First-principles data

Q: What does HSE06 on r2SCAN geometries give for an O atom (bonded to 3 Ga; 3.82 Å from the defect) at an O vacancy (charge 0; the missing O was bonded to 4 Ga; nearest metals Ga at 1.2 Å, Ga at 1.7 Å, Ga at 2.2 Å, Ga at 2.5 Å and Ga at 3.5 Å) in amorphous Ga2O3 (remark: such values missed their lab check; a learned potential made the glass)?
A: The ¹⁷O quadrupole coupling C_Q (eQV_zz/h) is 4.99 MHz.

Task: estimate the r²SCAN result for the recoil ejection of ZrF from the surface of (001)-oriented fluorinated monoclinic ZrO2 with 7.5 bridging F per nm² (kick along the outward normal to the group ZrF as a whole with ligands that it shared with its neighbours, which has 4 Zr-O, 1 Zr-F and 1 F-Zr bonds to the surface and whose Zr lies 1.14 Å below the highest atom, 1.07 nm² cell at 0 K).
Answer: mean Zr–O anchoring bond length, pre-kick 2.07 Å, Zr–F bond length to the surface before the recoil 2.14 Å, F–Zr bond length to the surface before the recoil 2.14 Å, length of the group's internal Zr-F bond before the kick 2.11 Å, group Bader charge q_Bader before recoil 1.91 e and Bader partial charge on the recoil zirconium atom before it is kicked 2.66 e

Q: What does TASK give for (V_O + F) near the interface of amorphous SiO2 with overlying monoclinic HfO2(001) (0.5 Å into the monoclinic HfO2 from interface 2) (remark: one site in one model; a metastable level in HSE06; the same calculation in HSE06 missed its lab check)?
A: The Et − EV (+1/0, m-HfO2) is 3.72 eV.

Task: estimate the r²SCAN result for an O atom (bonded to 1 In and 2 Zn at 1.92 to 2.11 Å) in amorphous InGaZnO_x (In/Ga/Zn molar ratio 5/1/6) (defect-free, quenched sample 6) (remark: such values missed their lab check; a learned potential made the glass).
Answer: ¹⁷O quadrupole coupling C_Q (eQV_zz/h) 4.41 MHz and asymmetry parameter η of the electric field gradient tensor 0.88

Task: estimate the HSE06 result for an N(Si)2 dangling-bond defect near the interfaces of Si3N4 with the polar faces of GaN (1.8 Å into the amorphous Si3N4 from interface 2, the N face, (000-1), of GaN against Si3N4, total charge 0, reaction: N• + H2 → N-H + H) (remark: one path at one site in one model; an end point may not be fully relaxed; not checked against measurements).
Answer: E(separated products) − E(separated reactants) -0.22 eV

Task: estimate the RPBE//rev-vdW-DF2 result for the reaction Ir(hfac)(CO)2* + H* → Ir(CO)2* + Hhfac* on Ir(211) (Hhfac: hexafluoroacetylacetone (enol), hfac: hexafluoroacetylacetonate) (remark: this method puts whole depositions too far uphill).
Answer: reaction energy with each species adsorbed separately -0.63 eV

Q: What does optB86b-vdW on r2SCAN geometries give for vacancy-mediated migration of Li in Ru2Al3 (space group I4/mmm, #139) (on Al's site, paired with a vacancy of Al) (remark: not checked against measurements; an upper bound; activation energies built on it missed their lab check)?
A: The Em in the (001) plane is 0.76 eV, the upper bound on the 3D migration barrier is 2.59 eV and the energy of the highest solute–vacancy exchange transition state above the lowest-energy solute–vacancy pair is 0.28 eV.

Q: What does HSE06 ΔSCF on r2SCAN+rVV10 geometries give for a Cl atom (no bond to the surface; accepting 3 H bonds from O) of reacted HCl (split into Cl (with no bond to the surface) and H (on O)) on AlN(0001) slab with a mixed top termination of 75% Al–OH and 25% Al–H2O (coverage 1.00 per nm²) (remark: not checked against measurements; the slab has an unscreened polarization field; the surface is metastable, as it has a lower form; other products may be lower)?
A: The chemical shift ΔEb of the chlorine 2p3/2 binding energy relative to chlorine bonded to hydrogen in HCl vapour is -4.83 eV.

Task: estimate the HSE06-D3(BJ)//r2SCAN+rVV10 result for the etch step (*Ge)2(*GeH)Si(OH) + H2O(g) → (*Ge)(*GeH)Si(OH)2 + *GeH (H2O breaking the Si-Ge back bond) on dimer-reconstructed (100) face of Si0.5Ge0.5 with OH bound to each dimer's silicon atom and H to its germanium partner, alternating sides along the row (at the Si that starts bonded to O at 1.66, Ge at 2.38, Ge at 2.39 and Ge at 2.46 Å, whose 2.39 Å bond breaks, 1.22 nm² cell) (remark: its k-points omit Γ, so the gap may be too wide; one random arrangement of the alloy).
Answer: calculated pre-reaction bandgap of the thin slab with surface states 1.89 eV, HOMO level of the slab before the etch step (E_vac = 0) -4.99 eV, lowest unoccupied level of the slab relative to the vacuum level before reaction -3.10 eV, calculated E_gap (thin slab, incl. surface states, TS) 1.61 eV and calculated gap between the highest occupied and lowest unoccupied levels of the thin slab with adsorbed products, including surface states 1.99 eV

Task: estimate the r²SCAN result for interstitial Sn (Sn_i) diffusion in cubic aluminum arsenide (path: the lowest for long-range travel, charge +2) (remark: a rival form or path lies close; not checked against measurements).
Answer: activation volume for migration (positive when the barrier increases with pressure) 0.0 Å^3, dE_m/dε for in-plane biaxial strain, (001) plane (ε > 0 in tension, min. over orientations) -21 meV/%, strain derivative of the migration barrier for biaxial strain in the (001) plane (tensile positive), maximum over orientations 42 meV/%, lower limit over orientations of the slope of hopping barrier versus tensile strain, uniaxial loading along [110] -67 meV/% and (∂Em/∂ε)_max over orientations, uniaxial stress along [110], tension positive 46 meV/%

Task: estimate the LAK on r2SCAN geometries result for a Ga atom (bonded to 4 O; 3.05 Å from the defect) at interstitial H (charge -1; as H on metal; nearest metals Zn at 1.6 Å, In at 2.0 Å, In at 2.7 Å, Ga at 3.1 Å and In at 3.4 Å) in amorphous In-Ga-Zn oxide (In:Ga:Zn = 3:1:1) (remark: such values missed their lab check; a learned potential made the glass; usually not the lowest form at this charge).
Answer: C_Q (e²qQ/h) of ⁷¹Ga 23.2 MHz

Q: What does PBEsol give for SiO2(101)-supported Pd_6 (α-cristobalite phase, 2.4 –OSiMe3 and 2.4 –OH per nm² of surface) (lowest form found, unreacted with the surface) (remark: the same calculation in r2SCAN+rVV10 missed its lab check; may include a change of the surface itself; an atom lies within the surface; rests on an intact structure that is metastable against reacting with the surface; the program warned about an electronic state)?
A: The energy cost of splitting off one atom as an isolated adatom is 1.01 eV.

Task: estimate the r²SCAN result for monolayer Ga2Se2Te in the α-In2Se3 structure with atomic sequence Se–Ga–Se–Ga–Te from bottom to top (relaxed from a polar start, fourfold metal below and sixfold above) (remark: not checked against measurements; another form is lower than the polar one).
Answer: unit-cell parameter 3.917 Å, thickness measured from the bottom atomic plane to the top atomic plane 6.41 Å, middle anion height relative to the mean metal height, up positive 0.381 Å, out-of-plane polarization P_2D (positive upward) -6.64 pC/m and electrostatic potential step ΔV (upper minus lower vacuum) -0.750 V

Task: estimate the r²SCAN result for a Zn atom (bonded to 4 O; 3.73 Å from the defect) (the higher in coupling of 2 such) at an O vacancy (charge 0; the missing O was bonded to 1 In, 1 Ga and 2 Zn; nearest metals Zn at 1.6 Å, Zn at 1.7 Å, In at 2.2 Å, Ga at 2.4 Å and Zn at 2.8 Å) in amorphous In-Ga-Zn oxide (In:Ga:Zn = 1:3:6) (remark: such values missed their lab check; a learned potential made the glass).
Answer: zinc-67 quadrupolar coupling C_Q 21.1 MHz and asymmetry parameter η of the electric field gradient tensor 0.44

Task: estimate the r²SCAN result for O-site F (FO) in disilicon dinitride oxide (space group Cmc2_1, #36) (net spin 1 μB at charge 0 and 0 μB at charge -1, in a metastable form at charge 0) (remark: one charge is never the lowest (negative U); it has rearranged away from the named sites; one vibration describes it poorly; from an extrapolated curve; such barriers missed their lab check, and real ones can be far lower).
Answer: height of the crossing point above the initial-state minimum in the configuration coordinate diagram, hole capture at q = -1 0.10 eV

Q: What does LDA give for a bilayer of GaSe-type GaInS2 (S-Ga-In-S from the bottom) midway between AbbA BaaB and AbbA CbbC stacking (sites lettered from the bottom, anions in capitals) (remark: not checked against measurements)?
A: The E_rel vs. AbbA BaaB stacking is 15.88 meV per unit cell, the interlayer distance between facing atomic planes is 3.054 Å and the ΔV (top vacuum − bottom vacuum) is -731.2 mV.

Task: estimate the RPBE result for boundary diffusion of B along the Σ13 (431)[-111] symmetric tilt GB in body-centered cubic W (remark: the same calculation in r2SCAN missed its lab check).
Answer: relative energy of substitutional B, referenced to the most stable B state there 1.68 eV and energy of the B interstitial relative to the lowest-energy B configuration there 0.00 eV

Task: estimate the optB88-vdW//rev-vdW-DF2 result for CH3CCH2/NiSi(010) (Ni/Si-terminated, axis convention b < a < c) (remark: the same calculation in rev-vdW-DF2 missed its lab check).
Answer: ΔEf [CH4(g)/H2(g) reference] 1.88 eV

Q: What does ωB97X-D3(BJ) give for the first-order saddle point for formation of Sn(CH2)(CH3)3 and HCl from Sn(CH3)4 and atomic Cl via gas-phase abstraction (doublet path)?
A: The C···H separation in the bond undergoing cleavage is 1.40 Å, the breaking-bond C-H MBO is 0.41, the incipient Cl–H bond distance is 1.47 Å and the MBO of the forming Cl–H bond is 0.61.

Task: estimate the r2SCAN+rVV10 result for the reaction Al-O + HCl → Al-Cl + H-O of one molecule with one Al-O bond in amorphous Zr2Al2O7 (at one 1.81 Å bond picked as typical, with the attacked Al bonded to 5 O, and the leaving O to 1 Al and 2 Zr at angles of 101° and 125° to the bond, in the product) (remark: a learned potential made the glass; other bonds change too; the molecule falls apart with no barrier; the attacked bond doesn't fully break).
Answer: distance between the attacked Al and the leaving O 1.87 Å, Al–Cl distance (attacked atom to the molecule's Cl) 2.47 Å, d(Cl_molecule–H_transferred) 2.32 Å and distance between the leaving O and the transferred H 0.97 Å

Q: What does HSE06 give for O-site C (CO) in hexagonal lanthanum oxide (space group P-3m1, #164) (charge 0, spin 1, on the O site with 6 La at a mean 2.73 Å, about C2h symmetry, nucleus: La with 6 O at 2.34 to 2.74 Å and 1 C at 2.80 Å, 2.8 Å from the atom with the most spin, mean of 2 alike)?
A: The net spin within the atom's Voronoi cell is 0.019 electrons, the net s-electron spin within the atom's projector augmented-wave sphere is 0.001 electrons, the l = 1 component of the spin population in the atom's PAW sphere is 0.005 electrons, the d-orbital spin population in the atom's PAW sphere is 0.003 electrons and the f-electron spin density integrated over the atomic PAW sphere is 0.004 electrons.

Q: What does r²SCAN give for Re on In's site in zinc-blende InP (space group F-43m) (net spin 2 μB at charge +2 and 1 μB at charge +1) (remark: this method missed its lab check)?
A: The transition level ε(+2/+1) measured from the VBM is 0.09 eV and the transition level ε(+2/+1) measured down from the CBM is 0.94 eV.

Task: estimate the PBEsol (partly with r2SCAN force constants) + T-matrix and Boltzmann transport result for Al-site Cr (CrAl) in zinc-blende aluminum phosphide (charge +1, 2 unpaired electrons, no free-carrier scattering) (remark: the same calculation in r2SCAN missed its lab check on dopants that give free carriers; the defect's scattering is probably a little low; leaves out scattering by the defect's spin or reorientation).
Answer: critical defect density nc for a 10% loss of lattice thermal conductivity (LTC) at 300 K 1.9e+19 cm^-3 and critical defect density nc for a 50% loss of lattice thermal conductivity (LTC) at 300 K 2.8e+20 cm^-3

Q: What does DD-r2SCAN give for a complex of the Si vacancy and Si-site P (VSi–PSi) in 4H-silicon carbide (on the hexagonal site of Si and the quasi-cubic site of Si, net spin 2 μB at charge -1 and 1 μB at charge -2) (remark: such values missed their lab check)?
A: The E(q = -1, Req of q = -2) − E(q = -1, Req of q = -1) is 0.35 eV, the electron–phonon coupling strength (Huang–Rhys factor) in charge state -1, from the geometry of charge state -2 is 4.8, the ħΩ (charge -1, -1/-2 configuration coordinate) is 66 meV, the E(q = -2, Req of q = -1) − E(q = -2, Req of q = -2) is 0.36 eV, the electron–phonon coupling strength (Huang–Rhys factor) in charge state -2, from the geometry of charge state -1 is 4.6 and the ħΩ (charge -2, -1/-2 configuration coordinate) is 70 meV.

Task: estimate the rev-vdW-DF2 result for the band of the Hf-O stretch of OH bonded to Hf and In (mixed with the symmetric In-C stretch of CH3 bonded to In; In-O stretch of OH bonded to Hf and In; one mode per cell) at the reacting site after the step O-H* + InMe3 → O-InMe2* + CH4 on hydroxylated monoclinic HfO2(-111) slab carrying 2.3 bridging and 2.3 terminal OH groups per square nanometer (1.3 nm² cell) (remark: such values missed their lab check in r2SCAN+rVV10; the product may have lower forms; less sure, as it couples to atoms that were held).
Answer: vibrational frequency in the harmonic approximation 466 cm^-1

Task: estimate the r²SCAN result for tungsten-doped α-Ga2O3 (R-3c), 3.12% Ga-site substitution, 1.3×10²¹ cm⁻³ (periodic array of neutral dopants, at the undoped r2SCAN lattice, site symmetry 3, no spin-orbit coupling) (remark: not checked against measurements; one dopant per cell can't show mixed charge states).
Answer: number of mobile carriers per dopant in the bands of the host 0.00

Q: What does ωB97M-V/C-PCM//B3LYP-D4 give for F⁻(aq) with NH4⁺(aq) cleaving the Si-Si bond of SiHF-Si on an edge of a ten-atom silicon cluster capped with H modelling a (100) surface (3 further explicit waters, etchant at 1 mol/L, its parts already together, associative path) (remark: this method missed its lab check)?
A: The G_rel of the reactant complex (RC) at 25 °C, with the infinitely separated reactants set to zero is 14.3 kJ mol⁻¹, the G(first intermediate, adduct) − G(separated reactants) at 25 °C is 7.0 kJ mol⁻¹, the relative Gibbs energy ΔG of INT2 (bond cleaved, incoming group bound to the central atom, 25 °C, separated reactants as zero) is 51.8 kJ mol⁻¹, the free energy of the third intermediate, with the bond cleaved and a new group attached to the centre, with respect to the isolated reactants at 25 °C is 49.4 kJ mol⁻¹, the TS4 Gibbs energy ΔG referenced to the separate reactants at 25 °C (transfer of hydrogen) is 54.8 kJ mol⁻¹ and the relative Gibbs energy of the post-reaction complex (25 °C, separated reactants as zero) is -80.7 kJ mol⁻¹.

Q: What does LC-ωPBE-D3(BJ)/SMD//B3LYP-D4 give for Ge–O scission by OH⁻(aq) in the Ge(OH)2F-OSiH3 cluster representing the oxide of SiGe (3 further explicit waters, etchant at 1 mol/L, associative path) (remark: this method missed its lab check; in ωB97M-V/SMD it lies below a neighboring minimum, so is no barrier from that side)?
A: The G_rel of the 3rd TS (2 H transfers, T = 25 °C, separated reactants as reference) is 4.0 kJ mol⁻¹.

Q: What does r²SCAN give for cleavage fracture on a (100) plane decorated with Ag_Mo substitutional defects in molybdenum (space group Im-3m, #229) (2.52 Ag per nm² or 1 per 4 primitive cells of the plane, neutral cell, cut between atomic planes 1.58 Å apart) (remark: not checked against measurements; r2SCAN probably overstates the clean faces' magnetism)?
A: The change in the work of rigid separation from the pure host value, per silver atom is -2.94 eV, the theoretical cohesive strength for rigid-block separation is 36.8 GPa and the relative change in maximum cleavage stress compared with the pristine crystal is -14.2 %.

Q: What does r²SCAN give for Mg on Ga's site next to a vacancy of N in wurtzite GaN (space group P63mc) (net spin 1 μB at charge +1 and 0 μB at charge 0) (remark: one charge is never the lowest (negative U); such barriers missed their lab check, and real ones can be far lower)?
A: The classical electron-capture energy barrier from the crossing of the configuration-coordinate curves, initial charge +1 is 0.43 eV and the height of the crossing point above the initial-state minimum in the configuration coordinate diagram, hole capture at q = 0 is 0.09 eV.

Q: What does G0W0@r2SCAN + r2SCAN+rVV10 relaxation energies give for Ge-site Cu (CuGe) in cristobalite-like germanium diselenide (space group I-42d, #122) (remark: less sure for a partly filled d or f shell; a charge may not be stable; an unsure finite-size correction; not converged with the cell's size; not checked against measurements)?
A: The transition level ε(−2/−3) measured from the VBM is 2.55 eV.

Task: estimate the PBE0-D3(BJ) on r2SCAN+rVV10 geometries result for the reaction In-O + CH3OH → In-OCH3 + H-O of one molecule with one In-O bond in a-In2O3 (at one 2.12 Å bond picked for a low product, with the attacked In bonded to 6 O, and the leaving O to 4 In at angles of 94°, 94° and 115° to the bond) (remark: a learned potential made the glass).
Answer: calculated zone-centre energy gap of the cell prior to the molecule's arrival 2.91 eV